Calculated properties

RbCmS$_{4}$ (#125) by r²SCAN+rVV10 shifted to the HSE06 gap => long-wavelength refractive index 2.38, electronic dielectric constant 5.65, index of refraction at 589 nm 2.53, long-wavelength birefringence 0.335, optical anisotropy Δn (589 nm) 0.414, direct absorption onset at α = 1 μm⁻¹ 2.82 eV
AlLa$_{2}$ (#62) by r2SCAN => ⟨V$_{Bader}$⟩(La) 28.4 Å³, ⟨V$_{Bader}$⟩(Al) 35.5 Å³
Gd$_{2}$O$_{2}$IBr (#99) by r²SCAN+rVV10 => magnetic moment 0.00 μB/atom
InFeSr$_{2}$O$_{5}$ (#36) by r²SCAN+U shifted to the HSE06 gap => long-wavelength refractive index 1.97, electronic dielectric constant 3.87, index of refraction at 589 nm 2.02, long-wavelength birefringence 0.042, optical anisotropy Δn (589 nm) 0.044, Abbe number 26